First-principles data

We ran HSE06 ΔSCF on an O atom (bonded to 1 H at 1.00 Å and 1 Si at 1.61 Å with an angle of 112°; bonded to the added H; 2.0 Å into the amorphous SiO2 from the interface) at interstitial H (charge -1; 1.2 Å into the amorphous SiO2 from the interface) in a stack of SiO2/4H-SiC(1-100) (remark: atoms' shifts narrowly missed their lab check; one small model of the interface; its carriers may lie in a trap of the stack's own; the H stays a proton, with its electrons on the stack's own atoms) and found that its ΔEB(O 1s) relative to the same atom in the defect-free system is -1.67 eV.
We ran r²SCAN ΔSCF on r²SCAN+rVV10 geometries on an O atom (bonded to 3 Ti of the surface) of reacted acetylacetone (enol) (split into C5H7O (on Ti), O (on Ti) and H (on Ti)) on clean (0001) surface of titanium (adsorbate coverage of 0.84 per nm²) (remark: not checked against measurements; other products may be lower) and found that its core-level O 1s binding-energy shift (relative to O bonded to C in gaseous Hacac, after adding the adsorbate-free surface's work function) is -2.44 eV, its initial-state part of the O 1s shift (relative to O bonded to C in gaseous Hacac, after adding the adsorbate-free surface's work function) is 1.09 eV and its final-state (screening) part of the O 1s shift (relative to O bonded to C in gaseous Hacac, after adding the adsorbate-free surface's work function) is -3.53 eV.
When the (W_{Hf} + Ba_{Hf}) complex in baddeleyite-type HfO2 (charge 0, atom: O with 1 W at 1.84 Å, 1 Hf at 2.23 Å and 1 Ba at 2.59 Å, 1.8 Å from the defect) is calculated with PBEsol ΔSCF on r²SCAN geometries (remark: such values missed their lab check), the O 1s BE shift referenced to the same crystallographic site in the pristine host is 0.41 eV and the O 1s core-level binding energy shift relative to the average over O sites in the perfect crystal is 0.18 eV.
We ran HSE06 ΔSCF on r²SCAN+rVV10 geometries on an O atom (bonded to C and Si, and to Si of the surface) of intact adsorbed SiPh(OMe)3 on dried amorphous SiO2 substrate with exposed, strained silicon sites and 1.4 × 10¹⁴ free OH groups per cm² (adsorbate coverage of 0.69 per nm²) (remark: not checked against measurements; one small patch, and a learned potential made the glass; the surface is metastable, as it has a lower form; at best metastable, as a reacted form is lower) and found that its core-level O 1s binding-energy shift (relative to O bonded to C and Si in gaseous SiPh(OMe)3) is 2.20 eV.
When an O atom (bonded to 2 Al at 1.88 to 1.93 Å and 1 Ge at 1.89 Å; 3.4 Å from the defect's centre; 1.2 Å into the amorphous Al2O3 from the interface) at a Ge dangling bond (backed by three Ge) with N in place of the Ge (charge 0; 1.1 Å into the Ge from the interface) in a stack of Al2O3/Ge(001) stack is calculated with r²SCAN ΔSCF on HSE06 geometries (remark: atoms' shifts narrowly missed their lab check; one small model of the interface), the O 1s core-electron binding energy shift (ΔCEBE), zeroed at the interior average of the amorphous Al2O3 film without the defect is -0.50 eV.
When an O atom (of a hydroxyl; neighbours In at 2.23 Å (which has 6 O), In at 2.30 Å (6 O), In at 2.48 Å (6 O); H at 0.974 Å; 0.97 Å from the defect) at interstitial H (charge +1; as a hydroxyl; nearest metals In at 2.6 Å, Zn at 2.7 Å, In at 2.8 Å, In at 2.8 Å and Ga at 2.9 Å) in amorphous In-Ga-Zn oxide (In:Ga:Zn = 5:1:6) is calculated with LAK ΔSCF on r²SCAN geometries (remark: a learned potential made the glass; without the cell's charged background, about 0.2 eV higher per unit of positive charge), the ΔBE(O 1s) relative to the O mean in the defect-free film is 1.65 eV.
When an O atom (neighbours Ga at 1.83 Å (which has 4 O), Ga at 1.90 Å (3 O), In at 2.11 Å (5 O); 2.42 Å from the defect) at an O vacancy holding one H (charge +1; as H on metal; the missing O was bonded to 1 In and 2 Ga; nearest metals Ga at 1.7 Å, In at 2.2 Å, Ga at 2.4 Å, In at 3.2 Å and Ga at 3.6 Å) in amorphous InGaO_x (In/Ga = 1/2) is calculated with HSE06 ΔSCF on r²SCAN geometries (remark: not checked against measurements; a learned potential made the glass; without the cell's charged background, about 0.2 eV higher per unit of positive charge), the ΔBE(O 1s) relative to the O mean in the defect-free film is 0.86 eV.
We ran PBEsol ΔSCF on r²SCAN+rVV10 geometries on an O atom (bonded to H and O; donating an H bond to O) of intact adsorbed H2O2 on hydroxylated monoclinic ZrO2 (-111) facet with 4.5 μ-OH groups per nm² (adsorbate coverage of 0.75 per nm²) (remark: not checked against measurements; at best metastable, as a reacted form is lower; a bond of the surface opens; less sure, as electrons probably drifted into a level that the hole pulls down) and found that its O 1s CLS vs. gaseous H2O2 (O site bonded to H and O) is -3.23 eV.